crystal; symmetry; case; method; remark; result
ordered NaMnP0.25As0.75; No. 99; under biaxial strain of +0.8% in the (100) plane; SevenNet-l3i5 (machine-learned potential); -; atomic volume 18.7 Å³ per atom
gold; -; under biaxial strain of -0.8% in the (001) plane; revPBE; -; "density of states N(E) averaged over approximately EF ± 0.2 eV 0.285 states/eV per atom; avg. Fermi velocity vF 13.63 10⁵ m/s; strain energy per atom 0.308 meV atom⁻¹; average in-plane stress (tensile positive) -0.567 GPa"
ordered Zr0.5Ti0.5S2; No. 119; -; DFT-PBEsol; -; "density 3.509 g/cm3; average distance from each atom to its closest neighbor 2.426 Å; unit-cell edge length a 4.931 Å; unit-cell edge length c 10.40 Å; S-site bond length averaged over the 3 nearest neighbours 2.465 Å"
ScInS3; No. 8; -; DFT-PBE; -; atomic volume 22.5 Å³ per atom
HfZrTa2Se8; P2/m; +4.5% biaxial strain in the (001) plane, other dimensions held; r2SCAN+D3(BJ); -; "density of states N(E) averaged over approximately EF ± 0.4 eV 0.503 states/eV per atom; strain energy per atom 43.81 meV atom⁻¹; average in-plane stress (tensile positive) 6.023 GPa"
La3YO6; Cm; +1% biaxial strain in the (001) plane; PET-OMat-S (machine-learned potential); -; "strain energy per atom 2.219 meV atom⁻¹; average in-plane stress (tensile positive) 2.178 GPa"
ordered Ge0.25Si0.75O2; No. 42; -; DFT (r2SCAN); -; average electron effective mass 0.62 m_e
TiSi; P63/mmc; -; DFT-PBEsol; doubtful; density of states N(E) averaged over approximately EF ± 0.2 eV 0.557 states/eV per atom
AlBNP; No. 156; -; DFT-PBE; -; ΔHf -0.74 eV atom⁻¹
RePdAgIn; F-43m; -; DFT (r2SCAN); -; atomic volume 17.0 Å³ per atom
Ge3Si3N8; Cc; -1% biaxial strain in the (100) plane; DFT-PBEsol; -; "strain energy per atom 2.937 meV atom⁻¹; average in-plane stress (tensile positive) -3.978 GPa"
ordered GaTe0.5Se0.5; No. 186; -; r2SCAN+rVV10; -; "single-crystal elastic constant C13 9.35 GPa; single-crystal elastic constant C33 32.64 GPa; single-crystal elastic constant C44 8.77 GPa; ν_VRH 0.241"
HfTa3CN3; No. 38; -; PET-OMat-S (machine-learned potential); -; atomic volume 11.2 Å³ per atom
VNiCu; No. 44; -; PET-OMat-S (machine-learned potential); -; frequency of the lowest Γ-point optical mode (negative values denote imaginary frequencies) 162.3 1/cm
GaAl2As3; Cmcm; at 6 GPa; MS2; -; density of states N(E) averaged over approximately EF ± 0.4 eV 0.329 states/eV per atom
Al4SbPAs2; Pm; +0.75% uniaxial strain along [001]; PET-MAD-S 1.6 (machine-learned potential); -; frequency of the lowest Γ-point optical mode (negative values denote imaginary frequencies) 59.27 1/cm